First-principles data

Task: estimate the ωB97M-V/SMD//B3LYP-D4 result for the first transition state in the aqueous cleavage of the Si-Si bond of Si(SiH3)F2-SiH3 (a cluster model of silicon) by HF2⁻ (2 further explicit waters, etchant at 1 mol/L, associative path; at this point: Si-F forms).
Answer: Si-Si Wiberg bond order (bond to the leaving group) 0.94, intrinsic atomic orbital charge on the central Si 1.17 e, intrinsic atomic orbital charge on the leaving Si 0.35 e and Si-F Wiberg bond order (forming bond) 0.17

Task: estimate the RPBE result for V/Au(100) (single adatom) (remark: the same calculation in r2SCAN+rVV10 missed its lab check on metal adatoms).
Answer: adsorption energy from the free atom (negative if bound) -3.279 eV

Q: What does HSE06 hybrid DFT give for a pair made of a substitutional La impurity at the Hf site and a substitutional Si impurity at the Hf site in monoclinic hafnium(IV) oxide (charge 0, spin 1/2, about C1 symmetry, nucleus: La with 7 O at 2.22 to 2.60 Å, part of the defect, 4.41 Å from the atom with the most spin) (remark: a lower, rearranged state exists; the isotropic part lacks core polarization)?
A: The isotropic ¹³⁹La hyperfine coupling a is 35.8 MHz and the axial ¹³⁹La hyperfine coupling b (A∥ = a + 2b) is 9.62 MHz.

Q: What does harmonic transition-state theory on rev-vdW-DF2 give for the reaction Ru(chd)(CO)3* → Ru(cyclo[CH2CHCHCHCHCH])(CO)3* + H* on Al-terminated RuAl(100) precovered with 16.1 H per nm² (1.61 nm² cell, chd: 1,3-cyclohexadiene) (remark: this method missed its lab check on clean surfaces' barriers; may be too fast, as any rise to the separated fragments isn't counted)?
A: The log10 of the forward rate constant in s⁻¹ (200 °C) is 1.3, the log10 of the forward rate constant in s⁻¹ (300 °C) is 3.4 and the log10 of the forward rate constant in s⁻¹ (400 °C) is 4.8.

Q: What does ωB97M-V//ωB97X-D3(BJ) give for Ti(CH3O)2F2 + CH3OH → Ti(CH3O)3F + HF (gas-phase protonolysis)?
A: The Eckart tunneling factor at the highest transition state (100 °C) is 1, the Eckart tunneling factor at the highest transition state (200 °C) is 1, the Eckart tunneling factor at the highest transition state (300 °C) is 1 and the Eckart tunneling factor at the highest transition state (400 °C) is 1.

Task: estimate the r2SCAN meta-GGA result for vacancy-assisted Pt migration in tungsten monocarbide (WC) (P-6m2) (on W's site, paired with a vacancy of W, rich limits set by the pure elements or spontaneous vacancies, ignoring other compounds) (remark: this method missed its lab check; diffusion in real samples may be far faster).
Answer: activation energy of diffusion with equilibrium vacancies (W-rich) 9.65 eV and activation energy of diffusion with equilibrium vacancies (C-rich) 9.19 eV

Q: What does transition-state theory on PBEsol with r2SCAN+rVV10's prefactor give for a single B adatom on Ir(100) (remark: the same calculation in r2SCAN+rVV10 missed its lab check on barriers)?
A: The rate per path of hopping in the easiest direction (25 °C) is 3.2e-18 s⁻¹, the rate per path of hopping in the easiest direction (100 °C) is 4.2e-12 s⁻¹, the rate per path of hopping in the easiest direction (250 °C) is 4.1e-05 s⁻¹ and the rate per path of hopping in the easiest direction (400 °C) is 0.30 s⁻¹.

Q: What does LAK on r2SCAN geometries give for an O atom (bonded to 2 In and 1 Ga; 2.79 Å from the defect) at an O vacancy (charge 0; the missing O was bonded to 2 In and 1 Ga; nearest metals In at 1.4 Å, In at 2.3 Å, Ga at 2.4 Å, In at 3.1 Å and Zn at 3.2 Å) in amorphous InGaZnO4 (cooled at 3 K/ps) (remark: such values missed their lab check; a learned potential made the glass)?
A: The quadrupole coupling C_Q of ¹⁷O is 4.76 MHz.

Task: estimate the r2SCAN meta-GGA result for C on O's site with added F near the interface of amorphous SiO2 on amorphous InGaZnO4 (model 2) (3.7 Å into the amorphous InGaZnO4 from interface 1) (remark: one site in one model; includes a wider rearrangement of the stack; an unsure charge correction; not checked against measurements).
Answer: binding energy (positive if bound) relative to a free F atom (charge +4 before and after) 4.79 eV, binding energy (positive if bound) relative to a free F atom (Fermi level at the VBM of amorphous InGaZnO4) 3.71 eV, binding energy (positive if bound) relative to a free F atom (Fermi level at mid-gap of amorphous InGaZnO4) 4.47 eV and binding energy (positive if bound) relative to a free F atom (Fermi level at the CBM of amorphous InGaZnO4) 5.22 eV

Task: estimate the ωB97M-V//r2SCAN+rVV10 result for Mo(CO)6 on mono-F-terminated Si(100)-(2×1), both dimer atoms carrying one F each (coverage 0.85 per nm², intact) (remark: not checked against measurements).
Answer: adsorption energy (negative if bound) -0.69 eV

Task: estimate the LAK on r2SCAN geometries result for a Ga atom (with a share of the trapped electrons; neighbours O at 1.89, 1.91 and 2.00 Å; nearest metal Ga at 2.46 Å; 2.48 Å from the defect) at interstitial H (charge -1; as a hydroxyl; nearest metals Ga at 2.5 Å, Ga at 2.6 Å, Ga at 3.1 Å, Ga at 3.1 Å and Ga at 3.2 Å) in am-Ga2O3 (remark: such values missed their lab check; a learned potential made the glass; metals trap two of the electrons; includes a lasting rearrangement of the glass).
Answer: quadrupole coupling C_Q of ⁷¹Ga 31.6 MHz and field-gradient asymmetry η 0.54

Task: estimate the PBEsol ΔSCF on HSE06 geometries result for an O atom (bonded to 3 Hf at 2.05 to 2.14 Å; 5.1 Å from the defect's centre; 5.8 Å into the amorphous HfO2 from the other interface) at an O vacancy (charge 0; 5.1 Å into the amorphous HfO2 from the interface) in a stack of amorphous HfO2 on amorphous Al2O3 (remark: atoms' shifts narrowly missed their lab check; one small model of the interface).
Answer: core-level O 1s binding-energy shift (relative to the same atom without the defect) -0.04 eV, initial-state part of the O 1s shift (relative to the same atom without the defect) -0.02 eV and final-state (screening) part of the O 1s shift (relative to the same atom without the defect) -0.02 eV